Simulation summary

Calculations on the etch step (*Si)(*SiF)2SiF + H2O(g) → (*Si)(*SiF)2Si(OH) + HF(g) (H2O replacing F) on F-covered Si(110) with one adatom bound to each topmost Si (computational cell spanning 1.25 nm² in the surface plane) with transition-state theory on HSE06-D3(BJ)//r²SCAN+rVV10 with a CCSD(T) cluster correction (remark: r2SCAN+rVV10 missed its lab check on barriers) yield a log₁₀ of the barrier-crossing rate (s⁻¹ per free site) from the gas phase at 25 °C and 1 Torr of -16.0, a log₁₀ of the barrier-crossing rate (s⁻¹ per free site) from the gas phase at 250 °C and 1 Torr of -8.5, a log₁₀ of the barrier-crossing rate (s⁻¹ per free site) from the gas phase at 600 °C and 1 Torr of -4.3, a common logarithm of the rate coefficient in s⁻¹ for crossing the barrier from the adsorbed state at 25 °C of -10.6, a common logarithm of the rate coefficient in s⁻¹ for crossing the barrier from the adsorbed state at 250 °C of -1.3 and a common logarithm of the rate coefficient in s⁻¹ for crossing the barrier from the adsorbed state at 600 °C of 3.5.

Calculations on the etch step (*O)2SiF2 + HF(g) → (*O)SiF3 + *OH (HF breaking the Si-O back bond; once the site has reacted with 1 HF) on a-SiO2 slab carrying 1.4 free OH per nm² of surface (Si center, neighbors before reaction F (1.58 Å), F (1.58 Å), O (1.59 Å) and O (1.61 Å), scission of the 1.59 Å bond, 1.45 nm² cell) with transition-state theory on HSE06-D3(BJ)//r²SCAN+rVV10 with a ωB97M-V cluster correction (remark: r2SCAN+rVV10 missed its lab check on barriers; one patch of a glass that a learned potential made; one site of one small amorphous model; the surface is metastable, as it has a lower form) yield a log₁₀ of the barrier-crossing rate (s⁻¹ per free site) from the gas phase at 25 °C and 1 Torr of -7.1, a log₁₀ of the barrier-crossing rate (s⁻¹ per free site) from the gas phase at 250 °C and 1 Torr of -3.1, a log₁₀ of the barrier-crossing rate (s⁻¹ per free site) from the gas phase at 600 °C and 1 Torr of -1.0, a common logarithm of the rate coefficient in s⁻¹ for crossing the barrier from the adsorbed state at 25 °C of -4.3, a common logarithm of the rate coefficient in s⁻¹ for crossing the barrier from the adsorbed state at 250 °C of 2.8 and a common logarithm of the rate coefficient in s⁻¹ for crossing the barrier from the adsorbed state at 600 °C of 6.5.

Calculations on the etch step (*Ge)SiH3 + H2O(g) → *GeH + SiH3(OH)(g) (H2O breaking the last Si-Ge back bond) on H-covered Ge(111) with one adatom bound to each topmost Ge (computational cell spanning 1.25 nm² in the surface plane) with transition-state theory on RPBE//r²SCAN+rVV10 (remark: r2SCAN+rVV10 missed its lab check on barriers) yield a log₁₀ of the barrier-crossing rate (s⁻¹ per free site) from the gas phase at 25 °C and 1 Torr of -22.5, a log₁₀ of the barrier-crossing rate (s⁻¹ per free site) from the gas phase at 250 °C and 1 Torr of -12.3 and a log₁₀ of the barrier-crossing rate (s⁻¹ per free site) from the gas phase at 600 °C and 1 Torr of -6.8.

Calculations on the etch step SF6(g) → F (on 1 W) + SF5 (on 1 O) (SF6 breaking its S-F bond) on clean monoclinic WO3(001) surface (simulation cell with a 1.08 nm² cross-section parallel to the surface) with transition-state theory on HSE06-D3(BJ)//r²SCAN+rVV10 (remark: not checked against measurements; a lower path may exist) yield a log10 r (r in s⁻¹ per free site) from the gas phase at 1 Torr, 25 °C of -43.6, a log10 r (r in s⁻¹ per free site) from the gas phase at 1 Torr, 250 °C of -24.0, a log10 r (r in s⁻¹ per free site) from the gas phase at 1 Torr, 600 °C of -13.3, a log10 of the unimolecular rate constant in s⁻¹ at 25 °C, adsorbed state to transition state of -38.9, a log10 of the unimolecular rate constant in s⁻¹ at 250 °C, adsorbed state to transition state of -16.9 and a log10 of the unimolecular rate constant in s⁻¹ at 600 °C, adsorbed state to transition state of -5.2.